Simulation summary

Within r2SCAN, Mg at the Σ3 (112)[1-10] symmetric tilt grain boundary in fcc Rh (substituting for Rh, 2.83 solute atoms per nm²) is found to have a shortest Mg-Rh distance of 2.62 Å, a Bader charge of the Mg solute of 1.62 e and an expansion normal to the boundary, relative to the clean one of 0.05 Å.